{"formula": "amorphous In-Ga oxide (In:Ga = 1:2)", "case": "O atom (neighbours Ga at 1.85 Å (which has 4 O), Ga at 1.92 Å (4 O), In at 2.11 Å (5 O); 2.26 Å from the defect) at an O vacancy (charge +2; the missing O was bonded to 1 In and 2 Ga; nearest metals Ga at 2.0 Å, Ga at 2.3 Å, In at 2.5 Å, Ga at 2.9 Å and Ga at 3.1 Å), 1 eV broadening, energy scale calibrated to ZnO's measured peak", "xc": "r²SCAN with half a core hole", "remark": "not checked against measurements; a learned potential made the glass", "O K-edge absorption cross section at the 1st of 2 peaks [Mb]": 1.02, "σ_abs at O K-edge peak 2 of 2 [Mb]": 1.33}